| Formula | Symmetry | System | Functional | Remark | Result |
|---|---|---|---|---|---|
| Hf-site Zn near the a-HfO2/a-InGaZnO4 interface | - | a-HfO2 side, 1.3 Å from interface 2, site with 6 O nearest neighbors | r2SCAN | one site in one model; a metastable level in HSE06; the glass itself may hold the carrier; the same calculation in HSE06 missed its lab check | thermodynamic transition level ε(-1/-2) relative to the valence band maximum of amorphous InGaZnO4 1.07 eV |
| dimolybdenum carbide | Pbcn, no. 60 | Cl bound to the C vacancy, Cl in 6-fold Mo coordination | r2SCAN | - | Bader charge on Cl -1.02 e; chlorine atomic volume V from Bader partitioning 13.4 Å3 |
| aqueous cleavage of the Si-H bond of Si(OH)-H on an edge of a ten-atom cage cut from silicon and capped with H, as on a (100) face (a cluster model of silicon) by water (helped by NH3) | - | 3 added explicit waters, c(etchant) = 1 mol/L, associative path instead of the lowest path located | PBE0-D3(BJ)/SMD//B3LYP-D4 | this method missed its lab check | Gibbs free energy barrier at 25 °C (largest rise from the reactants or any preceding minimum) 68.8 kJ mol⁻¹ |
| amorphous Ga-Zn mixed oxide with a molar Ga-to-Zn ratio of 5:1 | - | Ga atom (bonded to 4 O; 3.92 Å from the defect) at interstitial H (charge -1; as a hydroxyl; nearest metals Ga at 2.2 Å, Zn at 2.5 Å, Ga at 2.5 Å, Ga at 2.7 Å and Ga at 3.1 Å) | r2SCAN | not checked against measurements; a learned potential made the glass; metals trap two of the electrons; includes a lasting rearrangement of the glass; without the cell's charged background, about 0.2 eV higher per unit of positive charge; with the core hole its sign may differ | initial-state chemical shift of the Ga 1s binding energy from its mean in the defect-free film -0.18 eV; initial-state chemical shift of the Ga 1s XPS binding energy from the same atom's defect-free value -0.21 eV |
| 180° domain wall on the (010) plane of Pca2_1 HfO2 | - | tetragonal mode not reversed, polar layers unshifted, strain ⊥ P: 0% along a, +1.5% along b | r²SCAN+rVV10 | - | mean Hf bond length inside a domain 2.150 angstrom; average bond length of Hf at the domain wall 2.166 angstrom; mean hafnium bond length at the transition state of the moving domain wall 2.232 angstrom |
| the aqueous cleavage of the Zn-O bond of Zn(OH)(H2O)2-OSn(OH)3 (a cluster model of an oxide of In, Ga, Zn or Sn, such as IGZO or ITO) by HCl | - | 3 further explicit waters, etchant at 1 mol/L, its parts already together, a path on which the metal first binds the new group | LC-ωPBE-D3(BJ)/SMD//B3LYP-D4 | this method missed its lab check; the change with temperature is unreliable; the metal has fewer neighbors than in many solids, so may react far more easily than its film; the metal may hold too few waters; ωB97M-V's barriers on metals are below measured ones; forms with a further bridge, which can be much lower, were left out | log10 of the per-bond transition state theory rate in s⁻¹ at 80 °C with 1 M preformed etchant complex 8.0 |
| (0001) face of bare rhenium | - | ordered monolayer of the thiol C6H6S (R-SH → RS* + ½ H2, R = phenyl), 5.08 molecules/nm², 2 per cell | rev-vdW-DF2 | this kind of calculation missed its lab check | film thickness from the topmost atom of the uncoated substrate to the topmost atom of the monolayer, ignoring hydrogen 6.4 angstrom |
| SiH2(NHtBu)2 adsorbed on hydroxylated β-Ga2O3(010), with 5.8 terminal OH and 5.8 bridging OH per nm² | - | molecular adsorption, coverage 0.49 nm⁻² | HSE06-D3//r²SCAN+rVV10 | not checked against measurements | adsorption energy, defined as E(adsorbate/surface) − E(surface) − E(free adsorbate) -1.17 eV |
| clean (111) surface of palladium | - | F atom (bonded to 3 Pd of the surface; one of 2 alike) of reacted XeF2 (split into Xe (on Pd) and 2 × F (on Pd)), at a coverage of 0.95/nm² | r²SCAN ΔSCF on r²SCAN+rVV10 geometries | its lab check passed, but had no case like this; other products may be lower | F 1s core-level binding energy (CLBE, Fermi-level reference, aligned to one measured peak) 682.04 eV |
| amorphous In-Ga mixed oxide with a molar In-to-Ga ratio of 3:1 | - | O atom (bonded to 3 In at 2.07 to 2.15 Å), defect-free, melt-quenched sample 6 | r²SCAN with semicore states | such values missed their lab check; a learned potential made the glass | ¹⁷O quadrupolar coupling constant C_Q 4.58 MHz |
| Ti on the Al site at the 180° domain boundary on the (10-10) plane in wurtzite AlN | - | zigzag IDB* wall, defect charge q = +1, A_wall = 185 Å² per defect, flat-wall switching path | LDA on r²SCAN+rVV10 geometries | not checked against measurements | total barrier to moving the same area of domain wall with no defect present 5.791 eV |
| amorphous SiO2 with 4.1 F per nm² | - | etch step (*O)SiF3 + HCl(g) → *OH + SiClF3(g) (HCl breaking the last Si-O back bond; once the site has reacted with 2 HF), at the Si that starts bonded to F at 1.56, F at 1.57, F at 1.57 and O at 1.60 Å, whose 1.60 Å bond breaks, 1.45 nm² cell | r²SCAN+rVV10 | one patch of a glass that a learned potential made; one site of one small amorphous model; the surface is metastable, as it has a lower form | change Δp in the outward component of the cell's electric dipole moment from the starting surface to the activated complex 0.02 e Å; change in perpendicular dipole moment per cell from the starting surface to the end of the step (positive towards the vacuum, any evolved gas removed) 0.16 e Å |
| wurtzite AlN | P63mc | Li on Al's site next to O on N's site, charge -1, atom: O with 3 Al at 1.85 to 1.86 Å and 1 Li at 2.18 Å, part of the defect | PBEsol ΔSCF on r²SCAN geometries | such values missed their lab check | O 1s binding energy minus that of oxygen substituting for nitrogen in charge state +1 -1.68 eV |
| Y adatom on Ru(0001) | - | - | transition-state theory on RPBE with r²SCAN+rVV10's prefactor | the same calculation in r2SCAN+rVV10 missed its lab check on barriers | k_hop per path along the easiest direction (T = 25 °C) 1.8e+09 s⁻¹; k_hop per path along the easiest direction (T = 100 °C) 7.3e+09 s⁻¹; k_hop per path along the easiest direction (T = 250 °C) 3.6e+10 s⁻¹; k_hop per path along the easiest direction (T = 400 °C) 8.7e+10 s⁻¹ |
| Σ5 (670)/(9-20)[001] asymmetric tilt grain boundary in fcc Al | - | - | PBEsol + Landauer transport | the same calculation in r2SCAN missed its lab check | area-specific resistance 0.392 fΩ m²; mean probability of electron backscattering into the (670) grain for incidence from that grain 35.3 %; mean probability of electron backscattering into the (9-20) grain for incidence from that grain 38.4 %; Landauer conductance per unit cross-sectional area 0.9412 ×10¹⁵ S/m² |
| polar orthorhombic (Pca21) Hf0.5Zr0.5O2 with Ca on 3.12% of the cation sites and Ta on 6.25% of the cation sites | - | stress-free, one quasi-random Zr15Hf14Ta2CaO64 cell | PBEsol | not checked against measurements | average ion-clamped dielectric constant ε_∞ 5.36 |